DFT results

| Compound | Space group | Functional | Result |
|---|---|---|---|
| Ba3Sr3Ge2O2 | R-3m | PBEsol | bulk modulus 46 GPa |
| tetragonal Co₅Ir₃Ti₈ | No. 139 | r²SCAN | density 9.274 g/cm³; mean distance to the nearest neighbour 2.609 Å; lattice constant a 8.631 Å; lattice constant c 6.030 Å; mean distance from Ir to its 12 nearest neighbours 2.774 Å; mean distance from Co to its 12 nearest neighbours 2.761 Å |